Calculated properties

Calculations on a Sb-for-As substitution in In2PAs (P4/mmm, no. 123) (1/8 substitution) with DFT (LDA) yield a density of states within about 0.4 eV of the Fermi energy of 0.539 states/eV per atom. With DFT (LDA), we obtain for a (0001)-oriented NiMn3 surface (P63/mmc, no. 194) (film 7.8 angstroms in thickness) a work function of 5.6 eV. With r2SCAN+rVV10, we obtain for a (110)-oriented GaNiRhMn surface (F-43m, no. 216) (film 6.2 angstroms in thickness) a work function of 4.6 eV. Calculations on the (111) surface of Co3Ni (Pm-3m) (4.0 Å film) with mBEEF yield a density of states within about 0.2 eV of the Fermi energy of 0.881 states/eV per atom, a spin polarization near the Fermi level of -65.35 % and a largest single-site spin moment (m_max) of 1.956 μ_B. With DFT-PBEsol, we obtain for a neutral Zr vacancy defect in a sheet of ZrBrCl (cell size N_atoms = 36) a distance between the outermost atomic planes of 3.762 Å, an average outward displacement of the defect's nearest neighbors of -0.011 Å and a maximum change in position of a host atom of 0.377 Å. With DFT-PBEsol, we obtain for a neutral Si vacancy defect in a sheet of SiBiTe3 (cell size N_atoms = 30) (remark: doubtful: the moment doesn't fit the electron count, so bands are partly filled on this k-mesh) a total spin magnetic moment of the cell of 0.997 μ_B and a largest single-site spin moment (m_max) of 0.046 μ_B. Calculations on Sc2GeSe (P4/mmm, no. 123) with SevenNet-0 (machine-learned potential) yield an elastic constant C44 of 14.59 GPa, a Poisson's ratio (Voigt–Reuss–Hill average) of 0.379, a v_L (polycrystal) of 4.706 km s⁻¹, a shear sound speed (polycrystalline) of 2.079 km s⁻¹ and a Debye temperature derived from elastic moduli of 254.2 K. Calculations on an Au-for-Sn substitution in D019 SnNi3 (1/6 substitution) with PET-OMat-S (machine-learned potential) yield an energy of substitution of 1.1 eV.